{"compound": "Pa3Co3Sb4 (protactinium cobalt antimonide)", "space_group": "I-43d, #220", "method": "r2SCAN meta-GGA", "formation energy [eV per atom]": -0.66}